First-principles data

tetragonal scheelite BiVO₄, (101)-oriented surface, 4.7 Å slab by HISS => calculated band gap 5.11 eV
Ni₂PO₅ in #70, substitutional arsenic impurity at the phosphorus site, substitution level 1/4 by vdW-DF-cx => density of states within about 0.4 eV of the Fermi level 0.293 states/eV per atom, net spin moment of the cell 0.003 μB, largest spin moment on one atom 1.190 μB
Sc₂PN in #123 by PET-OMat-S (machine-learned potential) => bulk modulus 128 GPa
La3RhAl3Ge2 in P-62m, (10-10) surface, 12.5 Å film by HSE06 => density of states within about 0.2 eV of the Fermi level 0.394 states/eV per atom
Y₂ZrN₃ in #139, neutral oxygen in an interstitial position, 30-atom simulation cell, with respect to the elemental phases by r2SCAN+D3(BJ)-ATM => formation energy -1.60 eV
SrNi₄P₂ in #136, (001)-oriented surface, 5.2 Å slab by r2SCAN => work function 3.32 eV
BaPdCu₅P₂ in #123, neutral antisite phosphorus on the palladium sublattice, 36-atom simulation cell, with respect to the elemental phases by PET-OMat-S (machine-learned potential) => formation energy -0.11 eV
HfPdNiAl in #186, (10-10)-oriented surface, 10.8 Å slab by GAM => work function 3.85 eV
Y₆UO₁₂ in #148 by r2SCAN => calculated widest gap near the Fermi level 2.159 eV, calculated gap between filled and empty levels 2.159 eV
Fr₃Bi in #225, (110)-oriented surface, 13.3 Å slab by BEEF-vdW (remark: doubtful: it includes the strain energy of another functional's geometry) => surface energy 0.10 J/m²
Zr₆SiSb₂ in #189 by HSE06 => calculated band gap 0.00 eV
GaAl₂Sb₃ in #9 by r2SCAN => formation energy -0.25 eV per atom
ScNi2Sb in P63/mmc by SevenNet-l3i5 (machine-learned potential) => volume 15.9 Å³ per atom
Sn₂PtS₅Se in #8, sheet, 1 layer thick by HSE06+D3(BJ) => calculated smallest direct gap 2.692 eV
Y₄AsTe₃ in #65, neutral tellurium-site vacancy (site 2 of 2), 32-atom simulation cell, with respect to the elemental phases by optB88-vdW (remark: doubtful: it includes the strain energy of another functional's geometry) => formation energy 3.59 eV
CsSiTe₃ in #9 by DD-r2SCANH => calculated widest gap near the Fermi level 2.351 eV, calculated gap between filled and empty levels 2.351 eV
IrCuAl2 in Cmme by vdW-DF2 => density of states within about 0.4 eV of the Fermi level 0.106 states/eV per atom
Rb₂Ti₆O₁₃ in #12, neutral titanium-site vacancy (site 2 of 3), 42-atom simulation cell, with respect to the elemental phases by r2SCAN+D3(BJ) => formation energy 15.66 eV
LiScSi₂O₆ clinopyroxene in #15, (001)-oriented surface, 7.5 Å slab by HSE06 => electron affinity 2.74 eV
In₂Ga₄P₅As in #156, substitutional lead impurity at the gallium site (site 2 of 4), substitution level 1/16 by r2SCAN (remark: doubtful: the moment doesn't fit the electron count, so bands are partly filled on this k-mesh) => net spin moment of the cell 0.602 μB, largest spin moment on one atom 0.072 μB
Mg7TiH16 in Fm-3m, neutral Mg vacancy (site 1 of 2), 24-atom cell by BLYP => density of states within about 0.4 eV of the Fermi level 0.194 states/eV per atom, net spin moment of the cell 0.654 μB, largest spin moment on one atom 0.465 μB
gamma-TiAl, substitutional iron impurity at the aluminum site, doped with 25% iron by r2SCAN+SOC (remark: doubtful: the run may have ended in a false, metastable or unconverged electronic or spin state) => density of states within about 0.4 eV of the Fermi level 0.932 states/eV per atom, net spin moment of the cell 3.493 μB, largest spin moment on one atom 2.649 μB, largest orbital moment on one atom, in size 0.046 μB
Sr₂Pd₄As₃ in #5 by HSE06 => density of states within about 0.4 eV of the Fermi level 0.293 states/eV per atom
Co₅CuAl₆ in #65 by HSE06 => net magnetic moment 0.35 μB per atom
RaMnTeO₆ in #149, neutral native manganese interstitial, 27-atom supercell by r2SCAN => largest shift of a host atom 0.319 Å
Y₂AuAg₃ in #99, (110)-oriented surface, 10.4 Å slab by HSE06 => calculated band gap 0.00 eV
Cs2GeI4 in I4/mmm by PBEsol => hole mass (harmonic mean over directions) 0.121 m_e, shear modulus (Hill average) 6.08 GPa, Young's modulus (Hill average) 16.02 GPa, elastic constant C11 36.07 GPa, elastic constant C12 4.74 GPa
Mg₅PdZn₂ in #69, neutral magnesium-site vacancy (6-fold site), 32-atom supercell by LDA => density of states within about 0.4 eV of the Fermi level 0.341 states/eV per atom
HgZnO2 in R-3m, (10-10) surface, 3.7 Å film by PBEsol => work function 5.18 eV
ordered KTe₀.₅S₁.₅ in #14, substitutional niobium impurity at the tellurium site, substitution level 1/4 by GAM (remark: doubtful) => net spin moment of the cell 1.001 μB
CsRb3Zn2Sn2 in Pm, Ga substituting for Zn, 1 in 8 by PBEsol (remark: doubtful: the moment doesn't fit the electron count, so bands are partly filled on this k-mesh) => calculated widest gap near the Fermi level 0.210 eV, calculated gap between filled and empty levels 0.000 eV
RbMgBi in P4/nmm, (100) surface, 9.9 Å film by HSE06 => ionization potential 3.48 eV